Simulation summary

AgPtTi (space group No. 129) by PBEsol -> in-plane ρ0 × λ (⊥ c) 14.05 10⁻¹⁶ Ω m², c-axis resistivity–mean free path product 23.32 10⁻¹⁶ Ω m², Poisson's ratio (Hill) 0.358
Ba2Ag (space group I4/mcm) by PBEsol -> in-plane ρ0 × λ (⊥ c) 19.52 10⁻¹⁶ Ω m², c-axis resistivity–mean free path product 20.17 10⁻¹⁶ Ω m², Poisson's ratio (Hill) 0.320, longitudinal sound speed in the polycrystalline material 2.268 km s⁻¹, polycrystalline transverse sound velocity 1.166 km s⁻¹, θD from elastic constants 113.3 K
Sc₂GeS (space group No. 166) by r²SCAN -> in-plane ρ0 × λ (⊥ c) 31.06 10⁻¹⁶ Ω m², c-axis resistivity–mean free path product 43.78 10⁻¹⁶ Ω m²
AgTaHf (space group No. 129) by PBEsol -> in-plane ρ0 × λ (⊥ c) 8.092 10⁻¹⁶ Ω m², c-axis resistivity–mean free path product 17.34 10⁻¹⁶ Ω m², Poisson's ratio (Hill) 0.319, longitudinal sound speed in the polycrystalline material 4.080 km s⁻¹, polycrystalline transverse sound velocity 2.103 km s⁻¹, θD from elastic constants 265.8 K
palladium (space group No. 225), +0.8% uniaxial strain along [111] by PBEsol -> in-plane ρ0 × λ (⊥ c) 3.929 10⁻¹⁶ Ω m², c-axis resistivity–mean free path product 4.300 10⁻¹⁶ Ω m², strain energy 0.574 meV atom⁻¹, uniaxial tensile stress (negative in compression) 1.583 GPa
Pd₂LaMg₂ (space group No. 139) by PBEsol -> in-plane ρ0 × λ (⊥ c) 14.46 10⁻¹⁶ Ω m², c-axis resistivity–mean free path product 13.17 10⁻¹⁶ Ω m², Poisson's ratio (Hill) 0.383, longitudinal sound speed in the polycrystalline material 4.001 km s⁻¹, polycrystalline transverse sound velocity 1.740 km s⁻¹, θD from elastic constants 212.2 K
MgLa₂Ca (space group No. 99) by r²SCAN -> in-plane ρ0 × λ (⊥ c) 13.93 10⁻¹⁶ Ω m², c-axis resistivity–mean free path product 21.48 10⁻¹⁶ Ω m²
Pd₂W (space group No. 139) by PBEsol -> in-plane ρ0 × λ (⊥ c) 34.54 10⁻¹⁶ Ω m², c-axis resistivity–mean free path product 30.59 10⁻¹⁶ Ω m²
Zr₃Ag (space group No. 187) by PBEsol -> in-plane ρ0 × λ (⊥ c) 11.43 10⁻¹⁶ Ω m², c-axis resistivity–mean free path product 10.15 10⁻¹⁶ Ω m²
In₂AgNiPd (space group No. 156) by PBEsol -> in-plane ρ0 × λ (⊥ c) 8.859 10⁻¹⁶ Ω m², c-axis resistivity–mean free path product 10.72 10⁻¹⁶ Ω m², Poisson's ratio (Hill) 0.359, longitudinal sound speed in the polycrystalline material 4.178 km s⁻¹, polycrystalline transverse sound velocity 1.958 km s⁻¹, θD from elastic constants 251.8 K
GaPd₂Si (space group No. 123) by r²SCAN -> in-plane ρ0 × λ (⊥ c) 9.623 10⁻¹⁶ Ω m², c-axis resistivity–mean free path product 12.19 10⁻¹⁶ Ω m²
AuLa₂ (space group No. 166), on the lattice of La2Rh by PBEsol (remark: doubtful: it relaxed to a cell whose proportions differ from the given one's by over 8%) -> in-plane ρ0 × λ (⊥ c) 14.37 10⁻¹⁶ Ω m², c-axis resistivity–mean free path product 12.39 10⁻¹⁶ Ω m²
TaAgAl (space group I4mm), on the lattice of TaPtAl by r²SCAN -> in-plane ρ0 × λ (⊥ c) 11.20 10⁻¹⁶ Ω m², c-axis resistivity–mean free path product 29.99 10⁻¹⁶ Ω m²
Ca2CdIn (space group P4/mmm) by PBEsol -> in-plane ρ0 × λ (⊥ c) 12.71 10⁻¹⁶ Ω m², c-axis resistivity–mean free path product 16.80 10⁻¹⁶ Ω m²
Zr3In2Si (space group P4/mmm) by PBEsol -> in-plane ρ0 × λ (⊥ c) 11.01 10⁻¹⁶ Ω m², c-axis resistivity–mean free path product 52.53 10⁻¹⁶ Ω m², Poisson's ratio (Hill) 0.379, longitudinal sound speed in the polycrystalline material 4.501 km s⁻¹, polycrystalline transverse sound velocity 1.988 km s⁻¹, θD from elastic constants 246.5 K
BaPd2Ga (space group R-3m) by PBEsol -> in-plane ρ0 × λ (⊥ c) 10.99 10⁻¹⁶ Ω m², c-axis resistivity–mean free path product 33.77 10⁻¹⁶ Ω m², Poisson's ratio (Hill) 0.333, longitudinal sound speed in the polycrystalline material 3.422 km s⁻¹, polycrystalline transverse sound velocity 1.712 km s⁻¹, θD from elastic constants 201.7 K
Sr2CuGa3 (space group P-6m2) by PBEsol -> in-plane ρ0 × λ (⊥ c) 11.43 10⁻¹⁶ Ω m², c-axis resistivity–mean free path product 13.67 10⁻¹⁶ Ω m², Poisson's ratio (Hill) 0.274, longitudinal sound speed in the polycrystalline material 3.881 km s⁻¹, polycrystalline transverse sound velocity 2.164 km s⁻¹, θD from elastic constants 249.1 K
RuCd2 (space group P4/mmm) by PBEsol -> in-plane ρ0 × λ (⊥ c) 11.71 10⁻¹⁶ Ω m², c-axis resistivity–mean free path product 15.13 10⁻¹⁶ Ω m², Poisson's ratio (Hill) 0.320, longitudinal sound speed in the polycrystalline material 4.295 km s⁻¹, polycrystalline transverse sound velocity 2.212 km s⁻¹, θD from elastic constants 268.9 K
Ga₂NiRhBa (space group No. 119) by PBEsol -> in-plane ρ0 × λ (⊥ c) 20.57 10⁻¹⁶ Ω m², c-axis resistivity–mean free path product 14.27 10⁻¹⁶ Ω m², Poisson's ratio (Hill) 0.285, longitudinal sound speed in the polycrystalline material 3.681 km s⁻¹, polycrystalline transverse sound velocity 2.019 km s⁻¹, θD from elastic constants 248.2 K
PtPdAgGa (space group P4mm), on the lattice of PtPdAgAl by PBEsol -> in-plane ρ0 × λ (⊥ c) 13.13 10⁻¹⁶ Ω m², c-axis resistivity–mean free path product 9.036 10⁻¹⁶ Ω m²
copper monoxide (space group No. 131) by BEEF-vdW -> in-plane ρ0 × λ (⊥ c) 17.38 10⁻¹⁶ Ω m², c-axis resistivity–mean free path product 8.576 10⁻¹⁶ Ω m²
Mo₃WTa (space group No. 107) by PBEsol -> in-plane ρ0 × λ (⊥ c) 9.631 10⁻¹⁶ Ω m², c-axis resistivity–mean free path product 10.90 10⁻¹⁶ Ω m², Poisson's ratio (Hill) 0.296, longitudinal sound speed in the polycrystalline material 5.728 km s⁻¹, polycrystalline transverse sound velocity 3.086 km s⁻¹, θD from elastic constants 408.7 K
Y₃La (space group No. 187) by r²SCAN -> in-plane ρ0 × λ (⊥ c) 19.29 10⁻¹⁶ Ω m², c-axis resistivity–mean free path product 12.50 10⁻¹⁶ Ω m²
Ga₃RhSr (space group No. 107) by PBEsol -> in-plane ρ0 × λ (⊥ c) 9.620 10⁻¹⁶ Ω m², c-axis resistivity–mean free path product 16.85 10⁻¹⁶ Ω m², Poisson's ratio (Hill) 0.325, longitudinal sound speed in the polycrystalline material 4.110 km s⁻¹, polycrystalline transverse sound velocity 2.094 km s⁻¹, θD from elastic constants 258.3 K